Simulation summary

Compound & Space group & Method & Intraband plasma frequency [eV] & Square root of the mean-square Fermi velocity [×10⁵ m/s] & ρλ [×10⁻¹⁶ Ω m²] & Minimum plasma energy ħω_p [eV] & Largest principal plasma frequency [eV] & ρλ product along the best axis [×10⁻¹⁶ Ω m²] \\
\hline
In$_{4}$La$_{5}$Ca & P4/mmm & r2SCAN & 2.14 & 2.65 & 33.1 & 0.96 & 2.53 & 24.0 \\
Ti8MnAl2 & Immm & r2SCAN & 1.85 & 1.82 & 29.7 & 0.96 & 2.27 & 19.8 \\